According to r2SCAN, Hf6Os8Be15 (space group Fm-3m) has a magnetic moment per atom of 0.00 μB/atom. According to r2SCAN+rVV10, RbTlSe (space group No. 156) has a magnetic moment per atom of 0.00 μB/atom. According to r2SCAN+rVV10, RbSbCl₂F₂ (space group No. 13) has a magnetic moment per atom of 0.00 μB/atom. According to r2SCAN, ZnVO3 (space group I4mm) has a magnetic moment per atom of 0.00 μB/atom. At the r2SCAN+D4 level, YTiSi (space group P4/nmm) shows a magnetic moment per atom of 0.15 μB/atom. At the r2SCANh level, defect chalcopyrite cadmium thiogallate shows a magnetic moment per atom of 0.00 μB/atom. According to PBE, CrHf(BO₃)₂ (space group No. 2) has a magnetic moment per atom of 0.00 μB/atom. According to r2SCAN, CaNi4B (space group P6/mmm) has a magnetic moment per atom of 0.00 μB/atom. According to r2SCAN+D4, (NS₂Cl₂)(BCl₄) (space group No. 8) has a magnetic moment per atom of 0.00 μB/atom. At the HSE06 level, Na₂YCuSe₃ (space group No. 11) shows a magnetic moment per atom of 0.00 μB/atom. According to r2SCAN+U, SrYFeO4 (space group P4/nmm) has a magnetic moment per atom of 0.00 μB/atom. At the r2SCAN level, LaSbBr₆ (space group No. 143) shows a magnetic moment per atom of 0.00 μB/atom. At the r2SCAN level, Ba2MgMoO6 (space group R-3m) shows a magnetic moment per atom of 0.00 μB/atom. At the r2SCAN+U+rVV10 level, RbMnO₂ (space group No. 12) shows a magnetic moment per atom of 0.00 μB/atom. According to r2SCAN+D4, BiO₂ (bismuth dioxide) (space group No. 141) has a magnetic moment per atom of 0.00 μB/atom. According to r2SCAN, BaPd₃Si₂ (space group No. 74) has a magnetic moment per atom of 0.00 μB/atom. At the r2SCAN+rVV10 level, Cs₂SnSb₂ (space group No. 72) shows a magnetic moment per atom of 0.00 μB/atom. According to r2SCAN+rVV10, Rb₃NbTe₄ (space group No. 217) has a magnetic moment per atom of 0.00 μB/atom. According to r2SCAN, Ba₂CeF₈ (space group No. 139) has a magnetic moment per atom of 0.00 μB/atom. According to r2SCAN, KInAt₄ (space group No. 88) has a magnetic moment per atom of 0.00 μB/atom. According to r2SCAN, K₂WO₃S (space group No. 12) has a magnetic moment per atom of 0.00 μB/atom. At the r2SCAN level, Co3Ni2Be4B (space group P4/mmm) shows a magnetic moment per atom of 0.00 μB/atom. At the PBE level, HfSiO4 (space group I41/amd) shows a magnetic moment per atom of 0.00 μB/atom. At the r2SCAN+U level, KFeBr₄ (space group No. 82) shows a magnetic moment per atom of 0.00 μB/atom. According to r2SCAN+rVV10, NaAcSe₂ (space group No. 164) has a magnetic moment per atom of 0.00 μB/atom. At the r2SCAN+rVV10 level, Zn₃Al₂Sb₂Te₃ (space group No. 5) shows a magnetic moment per atom of 0.00 μB/atom. According to r2SCAN+rVV10, FeScO₃ (space group No. 62) has a magnetic moment per atom of 0.00 μB/atom. According to r2SCAN+U, NaFe(SO₄)₂ (sodium iron(III) sulfate) (space group No. 12) has a magnetic moment per atom of 0.00 μB/atom. At the PBE level, Pd9In (space group Amm2) shows a magnetic moment per atom of 0.00 μB/atom. According to PBE, La₂Os₂I (space group No. 194) has a magnetic moment per atom of 0.00 μB/atom. At the r2SCAN level, Ni₃TeO₆ (nickel orthotellurate) (space group No. 7) shows a magnetic moment per atom of 0.20 μB/atom. At the r2SCANh level, RbNiO2 (space group Pna21) shows a magnetic moment per atom of 0.00 μB/atom.